First-principles data

According to DFT (r2SCAN), orthorhombic ScLaO3 (space group Pnma, orthorhombic) (at a temperature of 600 K) has a frequency below which heat is carried (50%) of 54 cm-1 and a frequency below which heat is carried (90%) of 258 cm-1.

According to DFT (r2SCAN), delafossite AlAgO2 (space group R-3m, rhombohedral) (at a temperature of 300 K) has a frequency below which heat is carried (50%) of 121 cm-1 and a frequency below which heat is carried (90%) of 379 cm-1.

According to r2SCAN+rVV10, BaTeF (space group C2/m, monoclinic) (at a temperature of 300 K) has a frequency below which heat is carried (50%) of 41 cm-1 and a frequency below which heat is carried (90%) of 91 cm-1.

According to r2SCAN+U, Ni3Cr2O8 (space group C2221) (at 600 K) has a frequency below which heat is carried (50%) of 71 cm-1 and a frequency below which heat is carried (90%) of 140 cm-1.

At the r2SCAN+rVV10 level, Ba3BPS7 (space group Pnma, orthorhombic) (at a temperature of 300 K) shows a frequency below which heat is carried (50%) of 32 cm-1 and a frequency below which heat is carried (90%) of 99 cm-1.

According to DFT (r2SCAN), MgPtF6 (space group R-3) (at 600 K) has a frequency below which heat is carried (50%) of 59 cm-1 and a frequency below which heat is carried (90%) of 206 cm-1.

At the DFT (r2SCAN) level, GaRhFeTi (space group F-43m, cubic) (at a temperature of 300 K) shows a frequency below which heat is carried (50%) of 114 cm-1 and a frequency below which heat is carried (90%) of 219 cm-1.

According to DFT (r2SCAN), hcp Hf (at a temperature of 600 K) has a frequency below which heat is carried (50%) of 93 cm-1 and a frequency below which heat is carried (90%) of 122 cm-1.

According to r2SCAN+rVV10, Ca2AsI (space group R-3m) (at 600 K) has a frequency below which heat is carried (50%) of 55 cm-1 and a frequency below which heat is carried (90%) of 169 cm-1.

According to DFT (r2SCAN), Cu3Mn (space group Pm-3m, cubic) (at a temperature of 300 K) has a frequency below which heat is carried (50%) of 103 cm-1 and a frequency below which heat is carried (90%) of 165 cm-1.

According to DFT (r2SCAN), Y2BaGeN4 (space group Cmcm, orthorhombic) (at a temperature of 600 K) has a frequency below which heat is carried (50%) of 66 cm-1 and a frequency below which heat is carried (90%) of 253 cm-1.

At the r2SCAN+U level, V3Mg2O8 (space group C2/m, monoclinic) (at a temperature of 300 K) shows a frequency below which heat is carried (50%) of 84 cm-1 and a frequency below which heat is carried (90%) of 214 cm-1.

According to DFT (r2SCAN), InLaO3 (space group P6_3cm, hexagonal) (at a temperature of 600 K) has a frequency below which heat is carried (50%) of 46 cm-1 and a frequency below which heat is carried (90%) of 115 cm-1.

According to r2SCAN+U, GaCoNiO4 (space group P4_122, tetragonal) (at a temperature of 600 K) has a frequency below which heat is carried (50%) of 83 cm-1 and a frequency below which heat is carried (90%) of 146 cm-1.

At the DFT (r2SCAN) level, Ir2HgS4 (space group Fd-3m, cubic) (at a temperature of 600 K) shows a frequency below which heat is carried (50%) of 41 cm-1 and a frequency below which heat is carried (90%) of 156 cm-1.

According to r2SCAN+U, V2NiO6 (space group C2/c, monoclinic) (at a temperature of 300 K) has a frequency below which heat is carried (50%) of 70 cm-1 and a frequency below which heat is carried (90%) of 341 cm-1.

According to DFT (r2SCAN), BiTlP2S6 (space group P2_1, monoclinic) (at a temperature of 300 K) has a frequency below which heat is carried (50%) of 18 cm-1 and a frequency below which heat is carried (90%) of 55 cm-1.

According to DFT (r2SCAN), G-La2Si2O7 (space group P21/c) (at 300 K) has a frequency below which heat is carried (50%) of 49 cm-1 and a frequency below which heat is carried (90%) of 310 cm-1.

At the DFT (r2SCAN) level, CuGe2P3 (space group Cc, monoclinic) (at a temperature of 300 K) shows a frequency below which heat is carried (50%) of 64 cm-1 and a frequency below which heat is carried (90%) of 105 cm-1.

According to DFT (r2SCAN), Cr5AlSe8 (space group F-43m, cubic) (at a temperature of 300 K) has a frequency below which heat is carried (50%) of 41 cm-1 and a frequency below which heat is carried (90%) of 97 cm-1.

According to DFT (r2SCAN), Y4N2S3 (space group C2/m) (at 300 K) has a frequency below which heat is carried (50%) of 71 cm-1 and a frequency below which heat is carried (90%) of 155 cm-1.

At the DFT (r2SCAN) level, La2TeO6 (space group P2_12_12_1, orthorhombic) (at a temperature of 600 K) shows a frequency below which heat is carried (50%) of 45 cm-1 and a frequency below which heat is carried (90%) of 110 cm-1.

According to r2SCAN+rVV10, SnPtSe4 (space group C2/m, monoclinic) (at a temperature of 300 K) has a frequency below which heat is carried (50%) of 53 cm-1 and a frequency below which heat is carried (90%) of 106 cm-1.

According to r2SCAN+rVV10, NaCsTe (space group P4/nmm, tetragonal) (at a temperature of 300 K) has a frequency below which heat is carried (50%) of 30 cm-1 and a frequency below which heat is carried (90%) of 73 cm-1.